DFT results

Formula; System; Functional; Remark; Quadrupole coupling C_Q of ¹⁷O [MHz]; Field-gradient asymmetry η
a-InGaZnO4 (cooling rate 3 K/ps); O atom (bonded to 2 In and 2 Zn at 2.04 to 2.17 Å), melt-quench model no. 5, without defects; DFT (r2SCAN); "such values missed their lab check; a learned potential made the glass"; 3.34; 0.57